[DFT (r2SCAN)] Ac2CdO4 (space group Fd-3m), no spin: ρ_calc = 7.57 g/cm^3, cohesion energy = 5.44 eV atom⁻¹
[r2SCAN+rVV10] SbBr3 (space group Pnma): ρ_calc = 4.52 g/cm^3, cohesion energy = 2.47 eV atom⁻¹ [experiment: SbBr3 (phase not stated): density = 4.3 g/cm³ (298 K), cohesive energy = 2.25 eV per atom (heats of formation)]